First-principles data

Formula	Space group	System	Theory	Remark	Result
the reaction Ru(C2H5)Cp(CO)2* → Ru(cyclo[CCHCHCHCH])(C2H5)(CO)2* + H* on Ru(10-11)	-	-	optB88-vdW//rev-vdW-DF2	the same calculation in rev-vdW-DF2 missed its lab check	activation energy (Ea) relative to the adsorbed reactant state 0.38 eV; apparent activation barrier, referenced to the gas-phase reactant -2.79 eV
mercury	#166	r2SCAN lattice parameters and atomic positions	LAK	the lattice has imaginary phonons at 295 K in one or more functionals	Fermi velocity averaged over the Fermi surface 13.7 ×10⁵ m/s